First-principles data

Y<sub>3</sub>Sc<sub>2</sub>InN<sub>6</sub> (C2/m, #12)
functional: r2SCAN meta-GGA
hole mass (harmonic mean over directions): 0.484 m_e